MgZnTe2 in P3m1, -1% biaxial strain in the (0001) plane by DFT (LDA) -> E(ε) − E(0) 1.689 meV/atom, direction-averaged in-plane stress σip (positive for tension) -0.924 GPa
HfNbN2 in Pmmn, orthorhombic by MACE-MPA-0 (machine-learned potential) -> lowest optical-branch frequency at the BZ center (negative for an imaginary mode) 125.3 cm-1